Calculated properties

| Crystal | Symmetry | System | Theory | Remark | Result | experiment |
|---|---|---|---|---|---|---|
| Hf4Ir4Co4Zn3In | P-43m | - | r²SCAN | - | DOS within ~0.4 eV of E_F 0.423 states/eV per atom; spin polarization P close to the Fermi level 9.39 %; maximum local spin moment 1.019 Bohr magnetons | - |
| Hf6PtSe2 | P31m | S_Se, 1 out of 12 | HSE06 | - | DOS within ~0.4 eV of E_F 0.427 states/eV per atom | - |
| Ba5Bi3O | Fmmm | - | r²SCAN+D3(BJ) | - | DOS within ~0.4 eV of E_F 0.249 states/eV per atom | - |
| Mo2VReS8 | Cm | - | vdW-DF-cx | - | DOS within ~0.4 eV of E_F 0.384 states/eV per atom | - |
| Sr2MgAu4Si3 | P-4m2 | Ge_Si (4-fold site), 1 out of 12 | BEEF-vdW | - | DOS within ~0.4 eV of E_F 0.391 states/eV per atom | - |
| MnGaGe | P4/nmm | - | HSE06 | - | DOS within ~0.4 eV of E_F 0.319 states/eV per atom; spin polarization P close to the Fermi level -27.18 %; maximum local spin moment 3.428 Bohr magnetons | ordered moment 1.66 μB (Cu2Sb type, for Mn, M(I) site) |
| Ti2Cu3Al3 | Pmmm | - | r²SCAN-L | - | DOS within ~0.4 eV of E_F 0.721 states/eV per atom | - |
| Sc3Ti5N8 | R-3m | O substituting for N (next to 3 Sc and 3 Ti), 12.5% O | HSE06 | - | DOS within ~0.4 eV of E_F 0.292 states/eV per atom | - |
| MnCoP6 | C2/m | neutral V_P (site 2 of 4), 32 atoms/cell | r²SCAN+rVV10 | - | DOS within ~0.4 eV of E_F 0.263 states/eV per atom; spin polarization P close to the Fermi level -73.26 %; net magnetic moment of the simulation cell (spin only) 6.953 Bohr magnetons; maximum local spin moment 2.808 Bohr magnetons | - |
| Hf2GeSb | P6_3/mmc | neutral Ge_Hf, 32 atoms/cell | r²SCAN+SOC | - | DOS within ~0.4 eV of E_F 0.419 states/eV per atom | - |
| BaRu2O6 | Pbam | - | r²SCAN+D3(BJ)-ATM | - | DOS within ~0.4 eV of E_F 0.642 states/eV per atom | - |
| Ir2AuZn3 | C2/m | Ga_Zn (8-fold site), 1 out of 12 | HSE06 | - | DOS within ~0.4 eV of E_F 0.143 states/eV per atom | - |
| Ti2Ni3Cu3 | R32 | - | HISS | - | DOS within ~0.4 eV of E_F 0.305 states/eV per atom | - |
| Ni3ZnSi2 | P6/mmm | Pd_Ni, 1 out of 18 | optB88-vdW | - | DOS within ~0.4 eV of E_F 0.413 states/eV per atom | - |
| Ag2Zn5Al | I4/mmm | neutral V_Zn (next to 4 Ag and 8 Zn), 32 atoms/cell | r²SCAN | - | DOS within ~0.4 eV of E_F 0.282 states/eV per atom | - |
| Cr3B4 | Immm | - | PBEsol | - | DOS within ~0.4 eV of E_F 0.666 states/eV per atom | - |
| MnNi6Sb | P-6m2 | Ag substituting for Ni (site 2 of 2), 1 in 18 | r²SCAN | not the ground state | DOS within ~0.4 eV of E_F 0.733 states/eV per atom; spin polarization P close to the Fermi level -38.12 %; net magnetic moment of the simulation cell (spin only) 18.79 Bohr magnetons; maximum local spin moment 3.910 Bohr magnetons | - |
| U2Cu2As3O | P4/nmm | La_U (12-fold site), with 25% lanthanum | HLE17 | - | DOS within ~0.4 eV of E_F 0.489 states/eV per atom; spin polarization P close to the Fermi level 51.89 %; net magnetic moment of the simulation cell (spin only) 7.092 Bohr magnetons; maximum local spin moment 2.706 Bohr magnetons | - |
| HfNi2Si2 | I4/mmm | - | HISS | - | DOS within ~0.4 eV of E_F 0.323 states/eV per atom | - |
| Sr5MgZn2 | Fmmm | La_Sr (9-fold site), 1 out of 20 | HISS | - | DOS within ~0.4 eV of E_F 0.921 states/eV per atom | - |
| Ta2Si | I4/mcm | - | AM05 | - | DOS within ~0.4 eV of E_F 0.588 states/eV per atom | - |
| TiMo | Pm-3m | - | HSE06 | - | DOS within ~0.4 eV of E_F 1.323 states/eV per atom | - |
| PrNi4Cd | F-43m | Ga_Cd, 1 out of 4 | PBEsol | - | DOS within ~0.4 eV of E_F 1.721 states/eV per atom; spin polarization P close to the Fermi level 65.87 %; net magnetic moment of the simulation cell (spin only) 4.714 Bohr magnetons; maximum local spin moment 1.627 Bohr magnetons | - |
| Ba3ZrRu2O9 | P63/mmc | - | HSE06 | - | DOS within ~0.4 eV of E_F 0.326 states/eV per atom | - |